GaGeO3 (space group P-31m) | DFT-r2SCAN | lightest principal electron mass: 0.24 m_e | largest principal value of the conduction-band effective mass tensor: 0.34 m_e | splitting between the lowest and next conduction bands at the conduction band minimum: 3.28 eV | closest approach in energy of the next band to the lowest conduction band in the vicinity of the CBM: 3.14 eV | energy of the lowest opposite-spin conduction state above the conduction band minimum: 0.00 eV | effective hole mass mh* along the direction of smallest mass: 0.46 m_e
lanthanum yttrium indium sulfide LaY11In12S36 (space group Pm) | HSE06+D3 | magnetization M: 0.00 μ_B/atom
Eu-Pd-Al compound EuPd2Al (space group Pnma) | DFT-r2SCAN (remark: the magnetic order is undecided) | magnetization M: 1.75 μ_B/atom
hafnium beryllium antimonide Hf6BeSb2 (space group P-62m) | r2SCAN+rVV10 | E_form: -0.51 eV atom⁻¹